r2SCAN gives V5CrGa2 intermetallic (P-4m2) (remark: metallic, and in good metals electrons carry most of the heat) a Pugh ratio (K/G) of 1.55, a longitudinal sound velocity of 5.98 km/s, a vt of 3.53 km/s, an average acoustic velocity of 3.91 km/s, a Debye temperature of 484 K and a κ_min of 1.3 W/(m K).

r2SCAN+rVV10 predicts that C30H22Br8Cd2N4O12 (P-1) has a Pugh ratio (K/G) of 2.88, a longitudinal sound velocity of 3.42 km/s, a vt of 1.67 km/s, an average acoustic velocity of 1.87 km/s, a Debye temperature of 243 K and a κ_min of 0.71 W/(m K).

r2SCAN predicts that Hf3Cu2 intermetallic (I4/mmm) (remark: metallic, and in good metals electrons carry most of the heat) has a Pugh ratio (K/G) of 2.18, a longitudinal sound velocity of 4.03 km/s, a vt of 2.15 km/s, an average acoustic velocity of 2.40 km/s, a Debye temperature of 274 K and a κ_min of 0.68 W/(m K).

r2SCAN gives the nickel germanide Ni7Ge4 (P-6m2) (remark: metallic, and in good metals electrons carry most of the heat) a Pugh ratio (K/G) of 3.30, a longitudinal sound velocity of 5.39 km/s, a vt of 2.50 km/s, an average acoustic velocity of 2.82 km/s, a Debye temperature of 365 K and a κ_min of 1.1 W/(m K).